Within B2GP-PLYP-D3(BJ)//ωB97X-D3(BJ), the gas-phase dissociation Cu(acac)(N2) → Cu(N2) + acac (acac: acetylacetonato) (remark: not checked against measurements; a ligand is only loosely held, with no true bond) is found to have a bond dissociation energy at 0 K of 4.36 eV.
Within LAK on r2SCAN geometries, a Zn atom (neighbours O at 1.93, 1.93, 2.02 and 2.06 Å; nearest metal Ga at 2.85 Å; 5.6 Å from the defect) at an O vacancy (charge +1; the missing O was bonded to 1 Ga and 3 Zn; nearest metals Ga at 1.6 Å, Zn at 2.3 Å, Zn at 2.4 Å, Zn at 2.5 Å and Ga at 3.5 Å) in amorphous Ga-Zn oxide (Ga:Zn = 1:2) (remark: not checked against measurements; a learned potential made the glass; the isotropic part lacks core polarization; this form is never the stable one in HSE06) is found to have an isotropic ⁶⁷Zn hyperfine coupling of 8.0 MHz, a principal ⁶⁷Zn hyperfine value (smallest in size) of 7.4 MHz, a principal ⁶⁷Zn hyperfine value (middle in size) of 7.6 MHz and a principal ⁶⁷Zn hyperfine value (largest in size) of 9.0 MHz.